Computed values

crystal & symmetry & theory & result \\
\hline
GeRb4SnZn2 & Amm2 & DFT (r2SCAN) & mean atomic volume 37 Å3/atom \\
O6PuTl2Y & Fm-3m & DFT (r2SCAN) & mean atomic volume 16 Å3/atom \\
ZnInAl & Pm & DFT (r2SCAN) & avg. Bader charge (Zn) -0.69 e; avg. Bader charge (In) -0.09 e; avg. Bader charge (Al) 0.78 e \\
MgHfSb & P4/nmm & DFT (r2SCAN) & nearest-neighbour bond length d(Mg–Sb) 2.89 angstrom; nearest-neighbour bond length d(Hf–Sb) 3.03 angstrom \\
Au2Ba3P4 & C2/m & r2SCAN+rVV10 & R at λ = 450 nm 35 %; R at λ = 550 nm 38 %; R at λ = 633 nm 37 %; R at λ = 650 nm 37 % \\
C12H14N2O7S & P-1 & r2SCAN+rVV10 & ⟨V_Bader⟩(C) 9.5 Å³; ⟨V_Bader⟩(H) 4.1 Å³; ⟨V_Bader⟩(O) 17.4 Å³; ⟨V_Bader⟩(N) 15.4 Å³; ⟨V_Bader⟩(S) 5.2 Å³ \\
Ba3Si4Zn2 & C2/m & DFT (r2SCAN) & elastic modulus c11 96.2 GPa; elastic modulus c12 27.6 GPa; elastic modulus c13 28.5 GPa; elastic modulus c22 112 GPa; elastic modulus c23 25.2 GPa; elastic modulus c33 110 GPa \\
Dy3Li4S8Y & R-3m & r2SCAN shifted to the HSE06 gap & n(0) 2.33; optical dielectric constant 5.41; refractive index at 589 nm 2.44; static electronic birefringence 0.094; Δn at 589 nm 0.115; Abbe number 15 \\
C9H12N4S2 & Fdd2 & r2SCAN+rVV10 & nearest-neighbour bond length d(C–H) 1.08 angstrom; nearest-neighbour bond length d(C–N) 1.36 angstrom; nearest-neighbour bond length d(C–S) 1.68 angstrom \\
LuFeO3 & P63cm & DFT (r2SCAN) & mean Fe spin magnetic moment including the spin polarization it induces 4.73 Bohr magnetons \\
Ba2CaYTe4 & P2/m & r2SCAN+rVV10 & lightness (L*) 48; CIELAB a* 0.00; colour coordinate b* -14; C* (CIELAB color) 14 \\
Mg11PdY & C2/m & DFT (r2SCAN) & formation energy from the elements -0.1 eV atom⁻¹ \\
CuLa3Ru & C2/m & DFT (r2SCAN) & unscreened Drude plasma frequency ħω_p 2.36 eV; unscreened plasma energy (minimum over polarisation directions) 2.12 eV; ħω of the lowest plasmon 10.54 eV; −Re(ε)/Im(ε) at a wavelength of 633 nm 0.04; solar absorptance at zero transmittance 39 %; VLT (10 nm film) 19 % \\
Ga3Ni3Zn & R-3m & DFT (r2SCAN) & interband imaginary permittivity ε″ at 3 eV 7.2; interband imaginary permittivity ε″ at 5 eV 10 \\
double perovskite CoLa2MnO6 & P2_1/c & r2SCAN+U & opposite-spin valence band edge below the VBM 0.10 eV; energy separation between the spin-up and spin-down conduction band minima 0.86 eV \\
GeNi2Rh & P4/mmm & DFT (r2SCAN) & Ge 4p electron count per atom (filled states) 2.9; occupied Ge 4p band centre relative to EF -4.75 eV \\